First-principles data

| crystal | case | theory | remark | initial-state Ga 2p binding energy shift due to the defect, for a single atom 2.8 Å from the defect centre [eV] | initial-state O 1s binding energy shift due to the defect, for a single atom 2.8 Å from the defect centre [eV] | initial-state O 1s binding energy shift due to the defect, for a single atom 2.9 Å from the defect centre [eV] | initial-state Si 2p binding energy shift due to the defect, for a single atom 3.3 Å from the defect centre [eV] | initial-state Ga 2p binding energy shift due to the defect, for a single atom 3.7 Å from the defect centre [eV] | initial-state N 1s binding energy shift due to the defect, for a single atom 4.1 Å from the defect centre [eV] |
|---|---|---|---|---|---|---|---|---|---|
| SiO2/GaN(1-100) interface | N vacancy with added 2 H (charge +3; 0.3 Å into the amorphous SiO2 from the interface; nearest its centre are O at 1.5 Å, Ga at 2.0 Å and H at 2.0 Å) in a stack | PBEsol on HSE06 geometries | atoms' shifts narrowly missed their lab check; one small model of the interface; atoms move off their sites; the passivant doesn't stay bonded at the defect; a lower structure may be missing | 1.31 | 1.75 | 1.48 | 0.96 | 1.36 | 1.61 |